When tetragonal tungstic oxide (P4/nmm, #129) is calculated with r2SCAN+D4, the hole mass in the lightest direction is 1.07 mₑ and the holes' distance to the next band at their edge is 0.37 eV. We ran r2SCAN+rVV10 on LiAsF6·3H2O (P63mc, #186) and found that its calculated band gap is 4.80 eV.